DFT results

Calculations on a surface N atom (bonded to 3 Ga, and to Al of the adsorbate; level with the adsorbate-free surface's top heavy atom) beside intact adsorbed AlMe2Cl on bare GaN(10-10) (coverage 1.01 per nm²) with r²SCAN on r²SCAN+rVV10 geometries (remark: at best metastable, as a reacted form is lower) yield a Bader charge on N in the ground state of -1.80 e and a q_Bader(N) with the core hole (hole charge included) of -1.45 e. Calculations on the band of the rock of CH2 bonded to C and N (mixed with the rock of CH3 bonded to C; the highest in wavenumber of 3 such; 2 modes per cell) at the reacting site after the step O-H* + Hf(NEt2)4 → O-Hf(NEt2)3* + HNEt2 on hydroxylated α-cristobalite SiO2(101) (single silanols, 4.9 OH/nm²) (cell covering 1.6 square nanometres) with r²SCAN+rVV10 (remark: such values missed their lab check in r2SCAN+rVV10; the product may have lower forms) yield a ν̃_harm of the band's lowest-wavenumber component of 1199 1/cm and a maximum harmonic wavenumber among the band's modes of 1207 1/cm. Calculations on aqueous hydrolytic cleavage of the Si–Si bond of SiF3–SiF3 by water, a molecular cluster model of silicon (3 additional explicit water molecules, pure water, associative mechanism) with ωB97M-V/C-PCM//B3LYP-D4 (remark: this method missed its lab check) yield a Gibbs free energy change ΔG from the free reactants to the 3rd intermediate (bond broken, central atom bearing a new group) at 25 °C of 27.6 kJ mol⁻¹ and a ΔG of the product complex vs. separated reactants (25 °C) of -109.3 kJ mol⁻¹. Calculations on a Cl atom (in BCl2; bonded to B; one of 2 alike) of reacted BCl3 (split into BCl2F (with F from the slab, with no bond to the surface) and Cl (on Si)) on F-capped Si(111) with F bonded 1:1 to the top-layer Si atoms (at a coverage of 0.87/nm²) with PBEsol ΔSCF on r²SCAN+rVV10 geometries (remark: its lab check passed, but had no case like this; an idealized termination; other products may be lower) yield a binding energy E_b of the chlorine 2p3/2 level with respect to the vacuum level of the surface without adsorbates (calibrated to one measured line) of 206.05 eV.